DFT results

a shorted capacitor of polar (Pca21) Hf0.5Zr0.5O2 (001) between Mo(110) electrodes, 8 cation planes thick, ordered alloy, bcc Mo strained to fit the film, abrupt single-domain model, polarization counted from cubic fluorite, with 1/6 O removed for each outermost cation at its top interface, polarized away from the top interface, at the interface that the polarization points toward / r2SCAN+rVV10 (remark: not checked against measurements; the film reconstructed here) / interfacial O–Mo contact density (O in the film, Mo in the electrode): 11.4 per nm² / minimum O(film)–Mo(electrode) interatomic distance d_min: 2.12 Å / mean contact distance d(O_film–Mo_electrode): 2.18 Å / interfacial Hf–Mo contact density (Hf in the film, Mo in the electrode): 13.9 per nm² / minimum Hf(film)–Mo(electrode) interatomic distance d_min: 2.78 Å / mean contact distance d(Hf_film–Mo_electrode): 3.28 Å